First-principles data

Crystal, Space group, System, Theory, Longest Cu–neighbour distance in the first coordination sphere [angstrom], Strain perpendicular to the (001) plane [%]
Ag₃Cu₃Sn₂, "Pmm2, No. 25", "(001) biaxial strain, ε = +0.75%", DFT (PBEsol), 3.144, -1.085